DFT results

Si(100)-(2×1), with one F on each dimer atom, one impact of a neutral 15 eV Ar atom, incident along the normal, aimed at a point 0.1 Å from the highest atom, which is F, on a line that passes 0.11 Å from F 1.5 Å above the top and 0.60 Å from Si at the top, slab at 0 K, depths below the host's highest atom, negative above it / r²SCAN molecular dynamics (remark: the total energy wasn't well conserved; one trajectory, not a mean) / kinetic energy of the slab (at 1.3 fs) 0.00 eV / kinetic energy of the slab (at 8.9 fs) 0.00 eV / kinetic energy of the slab (at 16.7 fs) 0.10 eV / kinetic energy of the slab (at 23.9 fs) 2.33 eV / kinetic energy of the slab (at 28.5 fs) 5.52 eV / kinetic energy of the slab (at 70 fs) 6.34 eV
bare Pt(111), one impact of a neutral 14.3 eV Xe atom, incident at 45° from the normal, on a line that passes 1.31 Å from Pt at the top and 1.61 Å from Pt at the top, slab at 0 K, depths below the host's highest atom, negative above it / r²SCAN molecular dynamics (remark: one trajectory, not a mean) / kinetic energy of the slab (at 324.6 fs) 2.47 eV
bare W(110), one impact of a neutral 15 eV Ar atom, incident along the normal, aimed at a point 0.1 Å from the middle of the widest gap between the top atoms, on a line that passes 1.57 Å from W at the top and 1.73 Å from W at the top, slab at 0 K, depths below the host's highest atom, negative above it / r²SCAN molecular dynamics (remark: one trajectory, not a mean) / kinetic energy of the slab (at 52.1 fs) 3.73 eV / kinetic energy of the slab (at 70.2 fs) 5.49 eV / kinetic energy of the slab (at 82.6 fs) 3.78 eV / kinetic energy of the slab (at 94.1 fs) 2.49 eV / kinetic energy of the slab (at 105.5 fs) 2.26 eV / kinetic energy of the slab (at 150.3 fs) 2.30 eV
(0001)-oriented graphite, one impact of a neutral 48 eV Ar atom, normal incidence, impact parameters 0.70 and 0.72 Å to two top-layer C atoms, slab at 0 K, depth measured from the topmost host atom, positive inward / r²SCAN molecular dynamics (remark: one trajectory, not a mean) / kinetic energy of the slab (at 0.9 fs) 0.00 eV / kinetic energy of the slab (at 5.1 fs) 0.00 eV / kinetic energy of the slab (at 9.4 fs) 0.06 eV / kinetic energy of the slab (at 14.1 fs) 1.38 eV / kinetic energy of the slab (at 17.3 fs) 5.64 eV / kinetic energy of the slab (at 21.5 fs) 14.76 eV
surface-fluorinated monoclinic HfO2(-111) (F areal density 18.3 nm⁻²), one impact of a neutral 25 eV H atom, incidence along the surface normal, impact parameter 1.14 Å with respect to F at height 1.0 Å and 1.30 Å with respect to Hf at depth 0.5 Å, surface temperature 0 K, depth counted downward from the top host atom / r²SCAN molecular dynamics (remark: one trajectory, not a mean) / kinetic energy of the slab (at 5.7 fs) 0.04 eV / kinetic energy of the slab (at 6.7 fs) 0.07 eV / kinetic energy of the slab (at 14.8 fs) 0.30 eV / kinetic energy of the slab (at 25.5 fs) 1.07 eV / kinetic energy of the slab (at 30.4 fs) 1.26 eV / kinetic energy of the slab (at 34.3 fs) 2.60 eV
bare (100) face of Ge with tilted dimers in p(2×2) periodicity, one impact of a neutral 25 eV Ar atom, incident along the normal, on a line that passes 0.78 Å from Ge 3.0 Å below the top and 1.28 Å from Ge 4.4 Å below the top, slab at 0 K, depths below the host's highest atom, negative above it / r²SCAN molecular dynamics (remark: one trajectory, not a mean) / kinetic energy of the slab (at 1.2 fs) 0.00 eV / kinetic energy of the slab (at 7.1 fs) 0.00 eV / kinetic energy of the slab (at 13 fs) 0.00 eV / kinetic energy of the slab (at 19 fs) 0.00 eV / kinetic energy of the slab (at 25 fs) 0.03 eV / kinetic energy of the slab (at 31.5 fs) 0.20 eV
bare Cu(111), one impact of a neutral 15 eV Ar atom, incident along the normal, on a line that passes 0.71 Å from Cu at the top and 1.90 Å from Cu at the top, slab at 0 K, depths below the host's highest atom, negative above it / r²SCAN molecular dynamics (remark: one trajectory, not a mean) / kinetic energy of the slab (at 53 fs) 6.56 eV / kinetic energy of the slab (at 70.6 fs) 6.69 eV / kinetic energy of the slab (at 86.8 fs) 4.43 eV / kinetic energy of the slab (at 102.3 fs) 4.72 eV / kinetic energy of the slab (at 117.5 fs) 3.80 eV / kinetic energy of the slab (at 132.7 fs) 3.50 eV
SiO2 (amorphous, 1.4 free OH/nm²), one impact of a neutral 5 eV H atom, normally incident, aimed 0.34 Å from O at depth 0.6 Å and 1.46 Å from Si at depth 1.2 Å, substrate temperature 0 K, depths relative to the highest substrate atom, negative above it / r²SCAN molecular dynamics (remark: one trajectory, not a mean; a learned potential made the glass) / kinetic energy of the slab (at 12.4 fs) 0.79 eV / kinetic energy of the slab (at 14.7 fs) 0.69 eV / kinetic energy of the slab (at 17 fs) 0.56 eV / kinetic energy of the slab (at 19.3 fs) 0.49 eV / kinetic energy of the slab (at 60.6 fs) 0.41 eV
adsorbate-free Mo(110), one impact of a neutral 25 eV F atom, perpendicular impact on a slab at 0 K, lateral offsets of 0.87 Å from an uppermost Mo and 0.84 Å from Mo lying 2.1 Å below the top, depth positive below the highest host atom / r²SCAN molecular dynamics (remark: one trajectory, not a mean) / kinetic energy of the slab (at 0.5 fs) 0.00 eV / kinetic energy of the slab (at 4.3 fs) 0.00 eV / kinetic energy of the slab (at 7.9 fs) 0.01 eV / kinetic energy of the slab (at 11.8 fs) 0.25 eV / kinetic energy of the slab (at 13.2 fs) 1.21 eV / kinetic energy of the slab (at 17 fs) 6.07 eV